P42/mnm MnF2(110) on Aea2 Si2CN4(100) by r2SCAN+rVV10 → work of separation 1.23 J/m², shortest distance across 1.65 Å, interface dipole -0.17 eV
P63/mmc Hf(10-11) on I4/mmm Pr2O2Te(103) by r2SCAN+rVV10 (remark: this method failed a lab check: work of separation) → work of separation 1.81 J/m²
LuCl(OH)2 homobilayer by r2SCAN+rVV10 → work of separation 0.78 J/m², shear stiffness 45.7 GPa/nm, gap between the layers' outermost nuclei 0.936 Å
tetragonal Pb2ZrTiO6(110) [perovskite (100)] covered by tetragonal InGaP2(001) [zincblende (100)] by r2SCAN+rVV10 → work of separation 1.28 J/m², shortest distance across 1.88 Å, interface dipole 0.96 eV